Relaxed structures from a DFT study of the gas-phase protolysis Sc(NH2)2Br + NH3 → Sc(NH2)3 + HBr

They can include metastable forms and fragments. Learned potentials proposed many of the starting structures.

A free molecule (1 Br, 4 H, 2 N and 1 Sc atoms, singlet), relaxed in ωB97X-D3(BJ):
8
pbc="F F F"
Sc 0.53 -0.068 0.329
Br 2.633 -0.329 1.62
N -1.206 0.235 1.206
H -1.362 0.299 2.206
H -2.103 0.353 0.749
N 0.504 -0.148 -1.638
H 1.311 -0.293 -2.234
H -0.307 -0.05 -2.238

The reactants' complex (1 Br, 7 H, 3 N and 1 Sc atoms, singlet), relaxed in ωB97X-D3(BJ):
12
pbc="F F F"
Sc 0.122 -0.623 -0.254
Br 1.694 -2.355 0.675
N -1.838 -0.871 -0.022
H -2.276 -1.555 0.586
H -2.569 -0.469 -0.598
N 0.634 0.375 -1.897
H 1.553 0.371 -2.324
H 0.003 0.834 -2.544
N 0.608 0.901 1.399
H -0.221 1.147 1.931
H 1.287 0.492 2.036
H 1.004 1.753 1.013
